First-principles data

[r2SCAN+rVV10] galena (PbS) (Fm-3m), interstitial O: r_min(O–Pb), charge state q = -2 = 2.30 angstrom